Calculated properties

single Ge impurity atom in glassy SiOₓ with x = 1.5, charge +2, mean over cells' lowest sites by r2SCAN (remark: this method missed its lab check; the glass is a bond-switching model) → dNN of Ge 2.08 angstrom